Calculated properties

TASK on r2SCAN geometries run on R3m InGaZnO4 with 25% of the Zn atoms replaced by Nb (3.1×10²¹ cm⁻³), crystal with Ga and Zn in separate layers, periodic array of neutral dopants, at the undoped r2SCAN lattice, no spin-orbit coupling (remark: not checked against measurements; the valence band edge is ill-defined) finished: mean energy of the lowest majority-spin Nb d level in the conduction band (above the valence band edge) = 3.30 eV, bottom of the lowest majority-spin Nb d level in the conduction band (above the valence band edge) = 3.21 eV, top of the lowest majority-spin Nb d level in the conduction band (above the valence band edge) = 3.43 eV, occupied fraction of the lowest Nb d-derived majority-spin level inside the conduction band = 100 %, share on Nb of the lowest majority-spin Nb d level in the conduction band = 79 %
TASK on r2SCAN geometries run on R3m InGaZnO4 with 25% of the Ga atoms replaced by Nb (3.1×10²¹ cm⁻³), crystal with Ga and Zn in separate layers, periodic array of neutral dopants, at the undoped r2SCAN lattice, site symmetry m, no spin-orbit coupling (remark: not checked against measurements; another form is close in energy, and other methods may prefer it; its carriers are neither clearly free nor bound) finished: mean energy of the lowest majority-spin Nb d level in the conduction band (above the valence band edge) = 3.59 eV, bottom of the lowest majority-spin Nb d level in the conduction band (above the valence band edge) = 3.30 eV, top of the lowest majority-spin Nb d level in the conduction band (above the valence band edge) = 4.23 eV, occupied fraction of the lowest Nb d-derived majority-spin level inside the conduction band = 88 %, share on Nb of the lowest majority-spin Nb d level in the conduction band = 71 %
TASK on r2SCAN geometries run on Nb-substituted R3m InGaZnO4 (Ga-site fraction 6.25%, dopant density 7.7×10²⁰ cm⁻³), crystal with Ga and Zn in separate layers, periodic array of neutral dopants, at the undoped r2SCAN lattice, site symmetry m, no spin-orbit coupling (remark: not checked against measurements; another form is close in energy, and other methods may prefer it) finished: mean energy of the lowest majority-spin Nb d level in the conduction band (above the valence band edge) = 3.08 eV, bottom of the lowest majority-spin Nb d level in the conduction band (above the valence band edge) = 3.08 eV, top of the lowest majority-spin Nb d level in the conduction band (above the valence band edge) = 3.08 eV, occupied fraction of the lowest Nb d-derived majority-spin level inside the conduction band = 100 %, share on Nb of the lowest majority-spin Nb d level in the conduction band = 76 %